Simulation summary

hexagonal S2SnZn (P63mc), free-standing 2D crystal, 4 monolayers
functional: r²SCAN+rVV10
cleavage energy: 1.08 J/m^2

orthorhombic OZn (Pnma), (100) surface plane, film thickness 19.8 Å
functional: r²SCAN-L
electron affinity: 4.69 eV
experiment: OZn (P63mc): electron affinity = 4.2 eV (approximate value)

MgRh2Pt (P4/mmm), Cd substituting for Mg, 1 in 8
functional: vdW-DF2
remark: doubtful: it includes the strain energy of another functional's geometry
ΔE_sub: 1.84 eV

rhombohedral N5NbTi2Zr2 (R3m), neutral Nb(Zr) (site 2 of 2), vs. pure elements, 40 atoms/cell
functional: r²SCAN+SOC
defect formation enthalpy ΔH_f: 1.26 eV

Hf2Ni4ZnAl (P-3m1), Pb substituting for Al, 1 in 4
functional: DFT (PBEsol)
density of states within about 0.4 eV of the Fermi energy: 0.604 states/eV per atom

orthorhombic O4TiV (Pmma), (110) surface plane, film thickness 5.3 Å
functional: DFT (PBEsol)
total magnetic moment per atom: 0.16 μ_B/atom

monoclinic AgMnO2 (C2/m)
functional: optB88-vdW
remark: not the ground state; doubtful: the moment doesn't fit the electron count, so bands are partly filled on this k-mesh
maximum local spin moment: 3.626 Bohr magnetons

tetragonal Al5Ni4Rh (P4/mmm), (110) surface plane, film thickness 8.2 Å
functional: DFT (PBEsol)
E_vac − E_F: 4.83 eV

monoclinic ordered Ag2Si0.5Ge0.5S3 (Cm)
functional: HSE06 hybrid DFT
calculated band gap: 2.05 eV

monoclinic ordered GeSb2Se0.5Te3.5 (Cm), Ti(Sb) (site 1 of 4), 1 in every 12 substituted
functional: PBE0
calculated largest E_g near the Fermi energy: 0.989 eV
calculated gap between the highest occupied and lowest unoccupied levels: 0.989 eV
cell spin magnetic moment: 1 Bohr magnetons
maximum local spin moment: 0.971 Bohr magnetons

tetragonal CaCl3Rb (P4/mbm), (100) surface plane, film thickness 3.7 Å
functional: DFT (PBEsol)
electron affinity: 2.17 eV

ScHfMo4 (F-43m), W substituting for Mo, 1 in 16
functional: r²SCAN+SOC
density of states within about 0.4 eV of the Fermi energy: 0.783 states/eV per atom

monoclinic O6Pb2RuSr (P21/c), (001) surface plane, film thickness 12.4 Å
functional: vdW-DF-cx
E_vac − E_F: 3.75 eV

chalcopyrite CdP2Si, Fe(Cd), 1 in every 10 substituted
functional: optB88-vdW
calculated gap between the highest occupied and lowest unoccupied levels: 0.024 eV

hexagonal CaGa3Pd2 (P6/mmm), neutral V(Pd), supercell of 36 atoms
functional: HSE06 hybrid DFT
density of states within about 0.4 eV of the Fermi energy: 0.354 states/eV per atom

Cr3C (Pnma), (001) surface, 8.9 Å film
functional: DFT (PBEsol)
E_vac − E_F: 4.63 eV